| compound | symmetry | system | theory | lowest q = 0 optical phonon frequency ν_opt (minus sign if imaginary) [1/cm] |
|---|---|---|---|---|
| Pd3Au | I4/mmm | at 4 GPa | DFT (PBEsol) | 134.5 |
| BaRhCoP2 | I-4m2 | - | r2SCAN meta-GGA | 88.42 |